[DFT-PBE] ZrCoAl in Amm2: formation energy = -0.49 eV atom⁻¹
[DFT-PBE] B4AlSbAs4 in Cm, shear strain of +1.5% between the [010] and [001] directions: hole effective mass (harmonic mean over directions) = 0.239 mₑ, E_strain = 1.160 meV atom⁻¹, τ = 1.495 GPa
[revPBE] FeCo2Mn in P4mm (remark: doubtful): density of states within about 0.2 eV of the Fermi energy = 1.313 states/eV per atom, Fermi-surface average of vF = 2.545 10⁵ m/s, spin polarization near the Fermi level = -21.03 %, largest atomic spin magnetic moment = 2.069 μ_B
[PET-OMAD-S (machine-learned potential)] K2SnGeCl6 in P4/mmm, at 8 GPa: atomic volume = 24.8 Å³ per atom
[r2SCAN+rVV10] TaMo2Si6 in C222: density of states within about 0.2 eV of the Fermi energy = 0.277 states/eV per atom
[DFT-PBE] ZrNbN2 in P-6m2, (0001) in-plane biaxial strain of +1%: density of states within about 0.2 eV of the Fermi energy = 0.420 states/eV per atom, Fermi-surface average of vF = 4.141 10⁵ m/s
[DFT-r2SCAN] BiInMn2O6 in R3: calculated band gap on the k-point mesh, which may exceed the true gap (0 if below 0.1 eV) = 0.45 eV
[PBE+D3] Ag4AsF in R-3m (remark: doubtful: it includes the strain energy of another functional's geometry): formation energy = -0.22 eV atom⁻¹
[PBEsol+D3] ZnAlGaSe4 in I-4 (remark: doubtful: it includes the strain energy of another functional's geometry): formation energy = -0.71 eV atom⁻¹
[DFT-PBEsol] Y2ScInN4 in P2/m (remark: doubtful): mean clamped-ion dielectric constant = 10.11, isotropically averaged refractive index n(λ → ∞) = 3.179
[HSE06@PBE] CdAl2Se2Te2 in C2: calculated minimum direct band gap = 2.329 eV
[rSCAN] Ta2AsP in Imm2, -2% biaxial strain in the (001) plane: density of states within about 0.2 eV of the Fermi energy = 0.117 states/eV per atom, E_strain = 16.39 meV atom⁻¹, avg. in-plane stress (+ = tension) = -7.954 GPa